DFT results

| Formula | Space group | Case | Functional | Remark | Surface energy [J/m²] | measured |
|---|---|---|---|---|---|---|
| (1 0 0)-oriented γ-TaNO surface | - | 6.2 Å slab | DFT (LDA) | doubtful: it includes the strain energy of another functional's geometry | 0.97 | - |
| (1 1 0)-oriented tetragonal RuCoGa2 surface | P4/mmm, No. 123 | 8.2 Å slab | DFT (LDA) | - | 2.00 | - |
| MgS2 | R-3m | (11-20) surface, 9.8 Å film | rVV10 | doubtful: it includes the strain energy of another functional's geometry | 0.76 | - |
| (1 0 0)-oriented orthorhombic FeNiB2 surface | Pmn21, No. 31 | 9.2 Å slab | DFT (LDA) | doubtful: it includes the strain energy of another functional's geometry | 3.66 | - |
| (0001)-oriented hexagonal Ti3Pb surface | P63/mmc, No. 194 | 7.1 Å slab | DFT-r2SCAN | - | 1.58 | - |
| (10-10)-oriented hexagonal TaNb5N6 surface | P-62m, No. 189 | 13.3 Å slab | DFT-PBE | - | 2.85 | - |
| SnO2 | P3221 | (0001) surface, 8.5 Å film | DFT-PBE | - | 0.40 | - |
| (1 1 0)-oriented fct FePt surface | - | 11.4 Å slab | MACE-MPA-0 (machine-learned potential) | - | 2.05 | - |
| (1 0 0)-oriented monoclinic ordered PbS0.8Se0.2 surface | C2/m, No. 12 | 12.3 Å slab | DFT-PBE | - | 0.35 | - |
| (11-20)-oriented Nb2SC MAX phase surface | - | 4.9 Å slab | DFT-r2SCAN | doubtful: it includes the strain energy of another functional's geometry | 1.89 | - |
| (1 1 0)-oriented alpha-Fe surface | - | 11.8 Å slab | DFT-PBEsol | - | 2.90 | Fe (Im-3m): mean surface energy 2 J/m² (rounded value) |
| (11-20)-oriented rhombohedral ordered Zr0.5Ti0.5Ge surface | R-3m, No. 166 | 5.7 Å slab | DFT-PBE | - | 1.75 | - |
| (1 0 0)-oriented anti-K2NiF4-type Ca4Bi2O surface | - | 11.8 Å slab | DFT (LDA) | doubtful: it includes the strain energy of another functional's geometry | 1.09 | - |
| TaW2MoN4 | P3m1 | (11-20) surface, 7.2 Å film | PET-MAD-S 1.6 (machine-learned potential) | - | 2.52 | - |
| (11-20)-oriented trigonal SrZn2N2 surface | P-3m1, No. 164 | 3.6 Å slab | DFT-r2SCAN | - | 1.11 | - |
| (1 0 1)-oriented tetragonal PdPb2 surface | I4/mcm, No. 140 | 6.8 Å slab | DFT-r2SCAN | doubtful: it includes the strain energy of another functional's geometry | 0.59 | - |
| (1 0 0)-oriented tetragonal LaIrSi3 surface | I4mm, No. 107 | 6.4 Å slab | DFT-PBEsol | - | 1.44 | - |
| (1 0 0)-oriented tetragonal Ca2Au2Pb surface | P4/mbm, No. 127 | 4.0 Å slab | revPBE | doubtful: it includes the strain energy of another functional's geometry | 0.62 | - |
| (0001)-oriented 4H-Cu surface | P63/mmc, No. 194 | 14.5 Å slab | DFT-PBEsol | - | 1.59 | Cu (Fm-3m): mean surface energy 1.78 J/m² |
| (1 0 0)-oriented orthorhombic MoPt surface | Pmma, No. 51 | 4.5 Å slab | WC | doubtful: it includes the strain energy of another functional's geometry | 2.50 | - |
| hcp Pd | P63/mmc | (0001) surface, 9.1 Å film | DFT-r2SCAN | doubtful: it includes the strain energy of another functional's geometry | 1.38 | Pd (fcc, Fm-3m): mean surface energy 2.1 J/m² |
| (1 1 0)-oriented cubic MnFePdSi surface | F-43m, No. 216 | 8.2 Å slab | DFT-PBEsol | - | 1.91 | - |
| GaBAsSb | R3m | (11-20) surface, 3.8 Å film | PET-MAD-S 1.6 (machine-learned potential) | - | 0.67 | - |
| Nb2HfO6 | P42/mnm | (001) surface, 13.4 Å film | SevenNet-0 (machine-learned potential) | - | 1.03 | - |